DFT results

According to MACE-MPA-0 (machine-learned potential), Zr3RhFe2Al3 (space group P-62m) (remark: without LO-TO splitting) has a highest zone-center phonon of 290 cm⁻¹.

According to PBEsol, Zr3Fe2Rh (space group P4/mmm) (remark: without LO-TO splitting) has a highest zone-center phonon of 240 cm⁻¹.

According to r²SCAN+D3(BJ), C5H5Br2N (space group Pca21) (remark: without LO-TO splitting) has a highest zone-center phonon of 3223 cm⁻¹.

At the HSE06 level, NbRu5NiAl5 (space group I-4m2) (remark: without LO-TO splitting) shows a highest zone-center phonon of 382 cm⁻¹.

According to r2SCAN, KInTe (space group Cmcm) (remark: without LO-TO splitting) has a highest zone-center phonon of 182 cm⁻¹.

According to MACE-MPA-0 (machine-learned potential), Ca3Nb2TiO9 (space group P-3m1) (remark: without LO-TO splitting) has a highest zone-center phonon of 726 cm⁻¹.

According to PBEsol, GdLa2O4Cl (space group P4/mmm) (remark: without LO-TO splitting) has a highest zone-center phonon of 543 cm⁻¹.

According to PET-OMat-S (machine-learned potential), TiScO3 (space group Pm-3m) (remark: without LO-TO splitting) has a highest zone-center phonon of 664 cm⁻¹.

At the PET-MAD-S 1.6 (machine-learned potential) level, CdHg2ZnTe4 (space group R3m) (remark: without LO-TO splitting) shows a highest zone-center phonon of 181 cm⁻¹.

At the PET-OMat-S (machine-learned potential) level, CrTa4NbGe6 (space group P2/m) (remark: without LO-TO splitting) shows a highest zone-center phonon of 260 cm⁻¹.

According to PET-MAD-S 1.6 (machine-learned potential), NaCaLuF6 (space group P3) (remark: without LO-TO splitting) has a highest zone-center phonon of 435 cm⁻¹.

At the MACE-MPA-0 (machine-learned potential) level, Zr2Ti2S7Se (space group Cm) (remark: without LO-TO splitting) shows a highest zone-center phonon of 332 cm⁻¹.

According to PET-OMat-S (machine-learned potential), Cu8Al (space group C2/m) (remark: without LO-TO splitting) has a highest zone-center phonon of 284 cm⁻¹.

At the PBEsol level, Co2PtPd (space group Pmmm) (remark: without LO-TO splitting) shows a highest zone-center phonon of 233 cm⁻¹.

At the SevenNet-l3i5 (machine-learned potential) level, In2Ga2NAs3 (space group P3m1) (remark: without LO-TO splitting) shows a highest zone-center phonon of 469 cm⁻¹.

According to SevenNet-l3i5 (machine-learned potential), a sheet of InSe (remark: without LO-TO splitting) has a highest zone-center phonon of 204 cm⁻¹.

According to PET-OMat-S+D3(BJ) (machine-learned potential), CuAsSeTe (space group R-3m) (remark: without LO-TO splitting) has a highest zone-center phonon of 204 cm⁻¹.

According to HSE06, TiAg2Al (space group Fm-3m) (remark: without LO-TO splitting) has a highest zone-center phonon of 231 cm⁻¹.

According to SevenNet-l3i5 (machine-learned potential), ordered V3W0.5Mo0.5 (space group P4/mmm) (remark: without LO-TO splitting) has a highest zone-center phonon of 242 cm⁻¹.

At the HISS level, ZrMnIrGe (space group F-43m) (remark: without LO-TO splitting) shows a highest zone-center phonon of 265 cm⁻¹.

According to HSE06, Y3PdNiCuAl3 (space group P-6) (remark: without LO-TO splitting) has a highest zone-center phonon of 297 cm⁻¹.

At the PET-OMat-S (machine-learned potential) level, HfPdNi2Si4 (space group Pm) (remark: without LO-TO splitting) shows a highest zone-center phonon of 428 cm⁻¹.

According to MACE-MPA-0 (machine-learned potential), Nb3TaC3 (space group R3m) (remark: without LO-TO splitting) has a highest zone-center phonon of 624 cm⁻¹.

At the PET-OMat-S (machine-learned potential) level, Mn2Fe3Pd2 (space group I4mm) (remark: without LO-TO splitting) shows a highest zone-center phonon of 269 cm⁻¹.

According to MACE-MPA-0+D3(BJ) (machine-learned potential), NpO2F2 (space group R-3m) (uniaxially strained by +3% along [11-20], zero transverse strain) (remark: without LO-TO splitting) has a highest zone-center phonon of 945 cm⁻¹.

At the PET-OMAD-S (machine-learned potential) level, Sn2Pb2SeTe3 (space group I4/mmm) (remark: without LO-TO splitting) shows a highest zone-center phonon of 120 cm⁻¹.

At the HSE06 level, ZrTl6 (space group Fm-3m) (remark: without LO-TO splitting) shows a highest zone-center phonon of 126 cm⁻¹.

At the PET-OMat-S+D3(BJ) (machine-learned potential) level, MgCd2Zn4Te7 (space group R3m) (remark: without LO-TO splitting) shows a highest zone-center phonon of 284 cm⁻¹.

According to HSE06, RhCo2Pt2Al5 (space group P4/mmm) (remark: doubtful; without LO-TO splitting) has a highest zone-center phonon of 396 cm⁻¹.

According to SevenNet-0 (machine-learned potential), IrCu (space group I41/amd) (remark: without LO-TO splitting) has a highest zone-center phonon of 215 cm⁻¹.

According to MACE-MPA-0 (machine-learned potential), Ti7Cr (space group I4/mmm) (remark: without LO-TO splitting) has a highest zone-center phonon of 203 cm⁻¹.

According to SevenNet-0 (machine-learned potential), RuCo6Ni (space group P4/mmm) (remark: without LO-TO splitting) has a highest zone-center phonon of 226 cm⁻¹.